DFT results

Task: estimate the PBE0-D3(BJ)//ωB97X-D3(BJ) result for dissociative ionization of gas-phase FeI₂(CO)₃ by electron impact to give FeI(CO)₃⁺ + I + 2e⁻ (remark: not checked against measurements; a ground state's spin is unsure).
Answer: thermochemical reaction threshold ΔE(0 K) 9.43 eV

Q: What does PBEsol give for the band of the antisymmetric Si-O stretch of O bonded to two Si (the lower in wavenumber of 2 such; 3 modes per cell) on α-cristobalite SiO₂(101) surface with 2.4 trimethylsiloxy and 2.4 OH groups per nm² (computational cell 1.6 nm² in area) (remark: not checked against measurements; one of several forms of this termination; rough, from few k-points)?
A: The absolute IR intensity A per cell (E ∥ surface, both directions summed) is 47 km/mol.

Q: What does LDA on r2SCAN+rVV10 geometries give for Zr dopant on the Ga sublattice at the (101̄0)-plane 180° domain wall in wurtzite GaN (zigzag-type IDB*, defect charge state +1, defect coverage of one per 99 Å² of wall, planar wall displacement) (remark: not checked against measurements; uncorrected for its images' field, which can attract the wall)?
A: The energy barrier for the domain wall to step through the defect in the easier direction is 2.981 eV, the activation energy for the domain wall to step through the defect (harder direction) is 3.004 eV, the ΔE_barrier for the DW to pass the defect, overall, easier direction is 3.554 eV and the ΔE_barrier for the DW to pass the defect, overall, harder direction is 3.594 eV.

Task: estimate the PBE0-D3(BJ)//ωB97X-D3(BJ) result for dissociative electron attachment to gas-phase AuCl(CO) producing AuCl⁻ and CO (remark: not checked against measurements).
Answer: thermochemical reaction threshold ΔE(0 K) 0.35 eV